Q: What does r²SCAN+U give for FeZr2F11 (Ibam, orthorhombic)?
A: The mean Bader charge (Fe) is 2.20 e, the mean Bader charge (Zr) is 2.91 e and the mean Bader charge (F) is -0.73 e.